Computed values

## SiO2 (amorphous, OH surface density 4.1/nm²), etch step (*O)2SiF2 + H(g) → (*O)SiF2• + *OH (H• breaking the Si-O back bond, from the O side; once the site has reacted with 1 HF), reactant geometry around one Si of the site: r(Si-F) = 1.57, 1.58 Å, r(Si-O) = 1.60, 1.61 Å, the 1.61 Å bond dissociates, in-plane cell area 1.45 nm²
r²SCAN+rVV10 results
remark: one patch of a glass that a learned potential made; one site of one small amorphous model; the surface is metastable, as it has a lower form; charges from the smooth valence density
Bader charge of the reacting Si atom at the transition state: 2.96 e
Bader charge of the reacting O atom at the transition state: -1.52 e
Bader charge of the reacting H atom at the transition state: 0.25 e